Calculated properties

According to DFT-r2SCAN, Pt₄IrSe₄ (10-2) (#14) has a γ_surf of 0.6 J m⁻².

At the r²SCAN+rVV10 level, Ge(SO4)2 (C2/c) shows a formation enthalpy of -1.4 eV per atom.

According to the Boltzmann equation for a metal (on r²SCAN's electron-phonon coupling, with PBEsol's spin-orbit correction), Ge2Te3 (P-31m) has an electron λ_mfp (300 K, r2SCAN, any SOC correction applied) of 4.8 nm, a resistivity due to phonon scattering at 300 K, calculated with the r2SCAN functional and any correction for spin-orbit interaction of 114.88 μΩ-cm, a line resistivity at 8 nm linewidth and 300 K (square cross-section, r2SCAN with any spin-orbit coupling correction) of 143.1 μΩ-cm, a r2SCAN Drude scattering time τ of electrons at 300 K, including any SOC correction of 7.8 fs, a ratio of the resistivity along the least conductive direction to that along the most conductive of 1.89 and a phonon contribution to the resistivity at T = 300 K along the best-conducting axis of 96.81 μΩ-cm.

According to DFT-r2SCAN, Ni₆Fe₃S₈ (#160) has a bulk modulus B0 of 81 GPa.